Calculated properties

Formula & Space group & Method & Result \\
\hline
Ca$_{6}$S$_{5}$ & C2/m, #12 & r2SCAN+rVV10 shifted to the HSE06 gap & n$_{∞}$ 2.47; optical dielectric constant 6.09; refractive index at a wavelength of 589 nm 2.37; birefringence Δn at long wavelengths 0.009; refractive-index anisotropy at 589 nm 0.378; optical absorption edge at 1 μm⁻¹ (direct transitions only) 1.12 eV \\
CsScTeSe & R3m, #160 & r2SCAN+rVV10 shifted to the HSE06 gap & n$_{∞}$ 2.58; optical dielectric constant 6.67; refractive index at a wavelength of 589 nm 3.11; birefringence Δn at long wavelengths 0.167; refractive-index anisotropy at 589 nm 0.575; optical absorption edge at 1 μm⁻¹ (direct transitions only) 2.22 eV \\
Rb2Pb3Br8 & C2/m & r2SCAN shifted to the HSE06 gap+SOC & n$_{∞}$ 1.95; optical dielectric constant 3.81; refractive index at a wavelength of 589 nm 2.05; birefringence Δn at long wavelengths 0.024; refractive-index anisotropy at 589 nm 0.033; Abbe number 13 \\
alpha-MoO$_{3}$·H$_{2}$O & - & r2SCAN+rVV10 shifted to the HSE06 gap & n$_{∞}$ 1.97; optical dielectric constant 3.90; refractive index at a wavelength of 589 nm 2.03; birefringence Δn at long wavelengths 0.220; refractive-index anisotropy at 589 nm 0.239; Abbe number 26 \\
C$_{3}$H$_{5}$N$_{7}$O$_{5}$ & P2$_{1}$, #4 & r2SCAN+rVV10 shifted to the HSE06 gap & n$_{∞}$ 1.74; optical dielectric constant 3.03; refractive index at a wavelength of 589 nm 1.78; birefringence Δn at long wavelengths 0.231; refractive-index anisotropy at 589 nm 0.234; Abbe number 26 \\
C$_{11}$H$_{10}$BrF$_{3}$N$_{2}$O$_{3}$S & P$\bar{1}$, #2 & r2SCAN+rVV10 shifted to the HSE06 gap & n$_{∞}$ 1.69; optical dielectric constant 2.87; refractive index at a wavelength of 589 nm 1.73; birefringence Δn at long wavelengths 0.364; refractive-index anisotropy at 589 nm 0.400; Abbe number 31 \\
Ag$_{2}$SeO$_{3}$ & P2$_{1}$/c, #14 & r2SCAN shifted to the HSE06 gap & n$_{∞}$ 2.09; optical dielectric constant 4.38; refractive index at a wavelength of 589 nm 2.16; birefringence Δn at long wavelengths 0.082; refractive-index anisotropy at 589 nm 0.085; Abbe number 23 \\
C$_{6}$H$_{7}$BrN$_{2}$O$_{2}$ & Fdd2, #43 & r2SCAN+rVV10 shifted to the HSE06 gap & n$_{∞}$ 1.82; optical dielectric constant 3.30; refractive index at a wavelength of 589 nm 1.88; birefringence Δn at long wavelengths 0.125; refractive-index anisotropy at 589 nm 0.147; Abbe number 15 \\
HfIrCuSn & F$\bar{4}$3m, #216 & r2SCAN shifted to the HSE06 gap & n$_{∞}$ 4.61; optical dielectric constant 21.3; refractive index at a wavelength of 589 nm 6.95; optical absorption edge at 1 μm⁻¹ (direct transitions only) 1.43 eV; computed energy difference ΔE (absorption onset minus band gap) 0.81 eV; optical absorption edge at 10 μm⁻¹ (direct transitions only) 1.80 eV \\
Cr1 F5 Ti1 & C2/m & r2SCAN+U shifted to the HSE06 gap & n$_{∞}$ 1.53; optical dielectric constant 2.34; refractive index at a wavelength of 589 nm 1.55; birefringence Δn at long wavelengths 0.067; refractive-index anisotropy at 589 nm 0.081; Abbe number 27 \\
Sr2HfTe4 & Pbam & r2SCAN+rVV10 shifted to the HSE06 gap & n$_{∞}$ 2.84; optical dielectric constant 8.08; refractive index at a wavelength of 589 nm 3.28; birefringence Δn at long wavelengths 0.219; refractive-index anisotropy at 589 nm 0.249; optical absorption edge at 1 μm⁻¹ (direct transitions only) 1.43 eV \\
SrHgNpBr6 & P312 & r2SCAN+rVV10 shifted to the HSE06 gap & n$_{∞}$ 2.12; optical dielectric constant 4.50; refractive index at a wavelength of 589 nm 1.92; birefringence Δn at long wavelengths 0.020; refractive-index anisotropy at 589 nm 0.053; optical absorption edge at 1 μm⁻¹ (direct transitions only) 1.16 eV \\